Q: What does r2SCAN give for a Ga dangling bond (backed by three N) near the interface of Si3N4 on the polar faces of Al0.25Ga0.75N (0.6 Å into the Al0.25Ga0.75N from interface 1, the metal face, (0001), of Al0.25Ga0.75N against Si3N4) (remark: one site in one model; a metastable level in HSE06; the defect moves or rebonds away from this site; the same calculation in HSE06 failed its lab check on Si and SiC)?
A: The thermodynamic charge transition level ε(0/-1) referenced to the Al$_{0.25}$Ga$_{0.75}$N valence band maximum is 1.83 eV.

Q: What does HISS give for near-interface N vacancy in Al$_2$O$_3$/Al$_{0.25}$Ga$_{0.75}$N(0001) (1.5 Å from interface 1 toward the Al$_{0.25}$Ga$_{0.75}$N bulk, Ga-polar Al$_{0.25}$Ga$_{0.75}$N(0001) in contact with Al$_2$O$_3$, site with 1 Al, 3 Ga nearest neighbours) (remark: one site in one model; one charge is only metastable; the defect moves or rebonds away from this site; the same calculation in HSE06 missed its lab check)?
A: The thermodynamic charge transition level ε(+1/0) referenced to the Al$_{0.25}$Ga$_{0.75}$N valence band maximum is 4.78 eV.